Calculated properties

| Formula | Space group | Case | Theory | Remark | net spin within the atom's Voronoi cell [electrons] |
|---|---|---|---|---|---|
| HfO2 | Pca21 | Mg on Hf's site next to interstitial H, charge 0, spin 1/2, about C1 symmetry, nucleus: Hf with 7 O at 2.02 to 2.27 Å, 2.27 Å from the atom with the most spin | PBEsol on HSE06 geometries | this charge is never the stable one; the electron may be partly the host's own | -0.009 |